Computed values

compound, symmetry, theory, result
Rb2LiPuBr5, Cmc21, r²SCAN+rVV10, Fermi-level density of states g(E_F) in the presence of SOC 0.06 per eV per atom
helvine (Be₃Mn₄Si₃O₁₂S), -, r²SCAN+U, magnitude of e²qQ/h at the O site 2.94 MHz; highest NQR transition frequency for O 0.785 MHz; V_zz(S) 0.097 ×10²¹ V/m²; η_Q(S) 0.02; magnitude of e²qQ/h at the S site 0.162 MHz; highest NQR transition frequency for S 0.081 MHz